Calculated properties

crystal & space group & theory & volume [Å³ per atom] \\
\hline
NiMn₂O₆ & P3̄1m & PBE & 13 \\